Calculated properties

We ran MACE-MPA-0 (machine-learned potential) on ZrTiCu2 (P4/mmm) and found that its bulk elastic modulus is 106 GPa.
We ran PBE+D3(BJ) on a sheet of Sb2Se2Te (R3m) (2 layers) and found that its cleavage energy Ecl is 0.48 J m⁻².
When WTeMo2O12 (No. 8) is calculated with HSE06 (remark: doubtful: it includes the strain energy of another functional's geometry), the enthalpy of mixing ΔH_mix from the Cmm2 end members WMoO6 and TeMoO6 is 0.908 meV/atom.
We ran PW91 on In2Ga2SbP3 (No. 35) (remark: doubtful: it includes the strain energy of another functional's geometry) and found that its enthalpy of mixing ΔH_mix from the P-43m end members In4SbP3 and Ga4SbP3 is 21.32 meV/atom.